At the r2SCAN level, an In atom (bonded to 4 O at 2.01 to 2.13 Å) in amorphous In-Zn oxide (In:Zn = 5:1) (defect-free, quenched sample 1) (remark: such values missed their lab check, which had only other elements; a learned potential made the glass) shows a ¹¹⁵In quadrupolar coupling constant C_Q of 310 MHz and an EFG asymmetry parameter η of 0.71.
At the r2SCAN + Boltzmann transport with a constant mean free path level, Cu3SbS4 (Pmn21) (r2SCAN structure, axes c < b < a) (remark: not checked against measurements; its Fermi surface is small, so slight doping could change this greatly; it has a gap, or nearly one, in some functional, so may be no metal) shows a transverse orbital magnetoresistance Δρ/ρ at Bλ = 100 T nm (averaged over three axes) of 5.5 %, a transverse orbital magnetoresistance Δρ/ρ at Bλ = 1000 T nm (averaged over three axes) of 220 %, a longitudinal orbital magnetoresistance Δρ/ρ at Bℓ = 100 T nm, averaged over three axes of 0.42 % and a longitudinal orbital magnetoresistance Δρ/ρ at Bℓ = 1000 T nm, averaged over three axes of 1.8 %.